Simulation summary

Task: estimate the r2SCAN linear response result for Co2MnTiH (space group Immm) (transition: Curie).
Answer: Weiss constant θ from linear-response J_ij 1147 K, width of the magnon spectrum calculated by linear response 776 meV and magnon stiffness (linear response) 509 meV Å²

Task: estimate the r2SCAN linear response result for iron oxyfluoride (FeOF) (space group Cm) (transition: Curie).
Answer: Weiss constant θ from linear-response J_ij -1404 K and width of the magnon spectrum calculated by linear response 131 meV